First-principles data

TaCr2Mn (F-43m) by BEEF-vdW → lowest zone-centre optic mode frequency (negative when imaginary) 221.0 cm-1
Y2CN2O2 (P-3m1) by HSE06 → calculated VBM–CBM gap 5.22 eV
ZrSnPtS6 (P3m1) by PET-MAD-S 1.6+D3(BJ) (machine-learned potential) (remark: without LO-TO splitting) → ω_max(Γ) 370 cm-1
MnRu4Ga3 (R-3m) by optB86b-vdW (remark: not the ground state; doubtful: it includes the strain energy of another functional's geometry) → formation energy from the elements -0.24 eV/atom
Li2IrSb (F-43m) by HSE06 (remark: without LO-TO splitting) → ω_max(Γ) 400 cm-1
LaCuGa2Al (I-4m2) by r²SCAN → ρλ along the c-axis 23.76 10⁻¹⁶ Ω m²
Rb2NaInF6 (Fm-3m) by HSE06+BSE → binding energy E_bind of the lowest momentum-direct exciton 2.356 eV, optical gap (lowest bright exciton) 5.774 eV, refractive index at 589 nm including excitonic effects 1.497
Al6As5Sb (P3m1), -1.5% biaxial strain in the (0001) plane by r²SCAN → lowest zone-centre optic mode frequency (negative when imaginary) 42.26 cm-1, directionally averaged lattice thermal conductivity κL at room temperature 48.09 W m⁻¹ K⁻¹, basal-plane (⊥ c) lattice thermal conductivity at room temperature 56.77 W m⁻¹ K⁻¹, directionally averaged lattice thermal conductivity at room temperature without isotope scattering 48.49 W m⁻¹ K⁻¹
Ca2ScC3 (Immm) by HSE06 → formation energy from the elements 0.24 eV/atom
CoCu4In (F-43m) by r²SCAN (remark: not the ground state; doubtful; without LO-TO splitting) → ω_max(Γ) 346 cm-1
GeAsSe (Pnna), +3% biaxial strain in the (001) plane, other dimensions held by PET-MAD-S 1.6+D3(BJ) (machine-learned potential) → E_strain 13.51 meV atom⁻¹, ⟨σ∥⟩ (tension positive) 2.652 GPa
K4BeP2 (R-3m) by PBEsol → unit cell dimension a 5.489 angstrom, c-axis lattice parameter 24.93 angstrom, volumetric mass density 1.742 g cm⁻³, mean distance to the closest neighbouring atom 2.711 angstrom [experiment: a = 5.588, c = 25.132 Å]